Simulation summary

rhombohedral Sn3TiS8 (R-3m, No. 166), (11-20) plane strained biaxially by -1%
functional: DFT (PBEsol)
volume: 21.9 A^3/atom

orthorhombic CN (Pnnm, No. 58), at 4 GPa
functional: HSE12s
volume: 5.9 A^3/atom

ZnVAlO4 (Imma), no spin
functional: DFT (r2SCAN)
volume: 9.8 A^3/atom

orthorhombic Al3Ti5 (Cmmm, No. 65)
functional: DFT (r2SCAN)
volume: 16.3 A^3/atom

monoclinic ReSn2S3Se3 (Cm, No. 8)
functional: rVV10
volume: 23.1 A^3/atom

orthorhombic IrMn2O4 (Cmmm, No. 65)
functional: DFT (PBEsol)
volume: 10.9 A^3/atom

UCo4Sn (F-43m), +1.5% uniaxial strain along [111]
functional: HISS
volume: 13.3 A^3/atom

tetragonal Ga2Ru (P4/mmm, No. 123)
functional: DFT (r2SCAN)
volume: 16.2 A^3/atom

trigonal ordered In0.5Ga0.5P (P3m1, No. 156), (0001) plane strained biaxially by -3%
functional: PET-OMAD-S (machine-learned potential)
volume: 21.7 A^3/atom

orthorhombic AlNi2Mg2 (Immm, No. 71)
functional: BEEF-vdW
volume: 15.7 A^3/atom

Mg4LaGe3 (P4/mmm)
functional: MS1
volume: 22.0 A^3/atom

Rb4KNaLi2Te4 (I-42m)
functional: TPSSh
volume: 37.8 A^3/atom